We ran harmonic transition-state theory on rev-vdW-DF2 on CCC(ads) → C2(ads) + C(ads) on mixed-terminated (Al/Ir) IrAl(110) (remark: this method missed its lab check on barriers) and found that its lg(k_fwd/s⁻¹) at 200 °C is -0.5, its lg(k_fwd/s⁻¹) at 300 °C is 1.8, its lg(k_fwd/s⁻¹) at 400 °C is 3.5 and its log10 of the site-normalized backward rate constant in s⁻¹ at unit coverages, 300 °C is 0.5. When the O_i-Vac_Si associate in 4H-SiC (4H polytype, charge +1, spin 1/2, on the hexagonal site of Si, about Cs symmetry, nucleus: Si with 4 C at 1.84 to 1.89 Å, 1.84 Å from the atom with the most spin, mean of 3 alike) is calculated with PBEsol on HSE06 geometries (remark: a lower, rearranged state exists; the isotropic part lacks core polarization), the isotropic part of the ²⁹Si hyperfine tensor is 22.8 MHz and the ²⁹Si anisotropic hyperfine parameter b (with A∥ = a + 2b) is 0.23 MHz. We ran PBEsol on Sn on the Si site at the (112)[1-10] symmetric tilt grain boundary in C11b MoSi2 (one solute per 0.82 nm² of boundary area) (remark: not checked against measurements) and found that its Δ(2γ_int) per solute atom in the Rice-Wang model, solute at its most stable site on either fracture surface (negative = embrittling) is -1.23 eV. We ran rev-vdW-DF2 on Hf(NH)I4/HfN(100) with mixed Hf/N termination (remark: this method missed its lab check; the program warned about an electronic state) and found that its E_form using solid Hf and HI, NH3 and H2 gases as references is -10.70 eV.